First-principles data

1. AlCu₃ [P6₃/mmc]: r²SCAN cell length a 5.155 Å, c 4.190 Å